The (11-20) surface of Au3Ag3In2 [P3m1] (5.9 Å film) was studied in hybrid DFT (HSE06) (remark: doubtful: it includes the strain energy of another functional's geometry), where its surface formation energy equals 0.62 J m-2.